According to PET-MAD-S 1.6 (machine-learned potential), a freestanding sheet of rhombohedral GeSb2Te4 in R3m (1 layer) (remark: doubtful: it includes the strain energy of another functional's geometry) has a formation energy of -0.08 eV atom⁻¹.